DFT results

formula & symmetry & functional & result \\
\hline
La₅AgAu₄ & P4/mmm, #123 & DFT (r2SCAN) & Fermi-level DOS including spin-orbit effects 0.75 per eV per atom \\
Ba₂IrN & P4/mmm, #123 & r2SCAN+rVV10 & Fermi-level DOS including spin-orbit effects 0.71 per eV per atom \\
HfZrInC & P3̄m1, #164 & DFT (r2SCAN) & Fermi-level DOS including spin-orbit effects 0.25 per eV per atom \\
Sr₃Mg₂Sn₉ & Immm, #71 & DFT (r2SCAN) & Fermi-level DOS including spin-orbit effects 0.41 per eV per atom \\
Cs₂CrPu₂Se₆ & C2/m, #12 & r2SCAN+rVV10 & Fermi-level DOS including spin-orbit effects 0.72 per eV per atom \\
Ca₃SnBi₄ & Pmn2₁, #31 & r2SCAN+rVV10 & Fermi-level DOS including spin-orbit effects 0.33 per eV per atom \\
TiW₃ & P4/mmm, #123 & DFT (r2SCAN) & Fermi-level DOS including spin-orbit effects 0.88 per eV per atom; binding energy per atom relative to free atoms (SOC included) 6.87 eV per atom \\
PdAg₃Au₈ & P1̄, #2 & DFT (r2SCAN) & Fermi-level DOS including spin-orbit effects 0.27 per eV per atom \\
La₂HfRh₄As₃ & P4̄m2, #115 & DFT (r2SCAN) & Fermi-level DOS including spin-orbit effects 0.56 per eV per atom \\
Ta₂Co₂Au & P4/mbm, #127 & DFT (r2SCAN) & Fermi-level DOS including spin-orbit effects 0.59 per eV per atom \\
SrSnSb & P4/nmm, #129 & r2SCAN+rVV10 & Fermi-level DOS including spin-orbit effects 0.34 per eV per atom \\
ZrIrGe & P-62m & DFT (r2SCAN) & Fermi-level DOS including spin-orbit effects 0.54 per eV per atom \\
Cs₄NaPu₃Br₁₂ & Im3̄m, #229 & r2SCAN+rVV10 & Fermi-level DOS including spin-orbit effects 0.46 per eV per atom \\
MgHfPt₂Bi₂ & I4̄2d, #122 & DFT (r2SCAN) & Fermi-level DOS including spin-orbit effects 0.05 per eV per atom \\
Sr₂InSn₄ & P2₁/m, #11 & DFT (r2SCAN) & Fermi-level DOS including spin-orbit effects 0.39 per eV per atom \\
NbV₂Pt₉ & P4/mmm, #123 & DFT (r2SCAN) & Fermi-level DOS including spin-orbit effects 0.54 per eV per atom; binding energy per atom relative to free atoms (SOC included) 5.71 eV per atom \\
Mg8Au3Sn2 & Cmmm & DFT (r2SCAN) & Fermi-level DOS including spin-orbit effects 0.25 per eV per atom \\
NbV₂Sb & Ama2, #40 & DFT (r2SCAN) & Fermi-level DOS including spin-orbit effects 0.40 per eV per atom \\
NaTl₂IrO₆ & R3, #146 & DFT (r2SCAN) & Fermi-level DOS including spin-orbit effects 0.13 per eV per atom \\
LaPt3Cu2 & P6/mmm & DFT (r2SCAN) & Fermi-level DOS including spin-orbit effects 0.45 per eV per atom; binding energy per atom relative to free atoms (SOC included) 5.24 eV per atom \\
MgPd₂Pt & P4/mmm, #123 & DFT (r2SCAN) & Fermi-level DOS including spin-orbit effects 0.97 per eV per atom \\
Ni2CoNpO8 & Cmmm & r2SCAN+U & Fermi-level DOS including spin-orbit effects 0.25 per eV per atom \\
Mg5Pt & P-62m & DFT (r2SCAN) & Fermi-level DOS including spin-orbit effects 0.37 per eV per atom; binding energy per atom relative to free atoms (SOC included) 2.60 eV per atom \\
CuAu2Te4 & C2/m & DFT (r2SCAN) & Fermi-level DOS including spin-orbit effects 0.46 per eV per atom \\